{"formula": "RuNi2Ge", "sg": "Fm-3m", "case": "on the lattice of RuNi2Sn", "xc": "PW91", "D(E) averaged from about 0.2 eV below to about 0.2 eV above EF [states/eV per atom]": 1.366, "mean carrier speed at the Fermi energy [10⁵ m/s]": 1.964, "DOS spin polarization near EF [%]": -32.07, "maximum site-projected spin moment [Bohr magnetons]": 0.624}
{"formula": "Hf3Se4Te2", "sg": "P-3m1", "xc": "SCAN", "D(E) averaged from about 0.2 eV below to about 0.2 eV above EF [states/eV per atom]": 0.135}
{"formula": "face-centered cubic iridium", "case": "-0.75% (111) biaxial strain", "xc": "LAK", "D(E) averaged from about 0.2 eV below to about 0.2 eV above EF [states/eV per atom]": 0.878, "mean carrier speed at the Fermi energy [10⁵ m/s]": 8.154, "E_strained − E_unstrained [meV per atom]": 3.837, "avg. in-plane stress (+ = tension) [GPa]": -5.670}
{"formula": "YFe5", "sg": "P6/mmm, #191", "xc": "LDA", "D(E) averaged from about 0.2 eV below to about 0.2 eV above EF [states/eV per atom]": 0.971, "DOS spin polarization near EF [%]": -2.09, "maximum site-projected spin moment [Bohr magnetons]": 1.880}
{"formula": "NbRuMo2", "sg": "Fm-3m, #225", "xc": "r2SCAN", "D(E) averaged from about 0.2 eV below to about 0.2 eV above EF [states/eV per atom]": 1.100}
{"formula": "CdGa2As2", "sg": "Cmmm, #65", "xc": "PBEsol", "remark": "doubtful", "D(E) averaged from about 0.2 eV below to about 0.2 eV above EF [states/eV per atom]": 0.384}
{"formula": "Mn2Pt3Ni3", "sg": "P4mm", "case": "+3% uniaxial strain along [100], other dimensions held", "xc": "PBEsol", "D(E) averaged from about 0.2 eV below to about 0.2 eV above EF [states/eV per atom]": 1.005, "DOS spin polarization near EF [%]": 12.03, "maximum site-projected spin moment [Bohr magnetons]": 3.489, "E_strained − E_unstrained [meV per atom]": 10.78, "stress along the uniaxial loading direction (positive for tension) [GPa]": 8.758}
{"formula": "Ta2Nb3N5", "sg": "P-6m2, #187", "case": "-2.25% (0001) biaxial strain", "xc": "PBEsol", "remark": "doubtful", "D(E) averaged from about 0.2 eV below to about 0.2 eV above EF [states/eV per atom]": 0.062}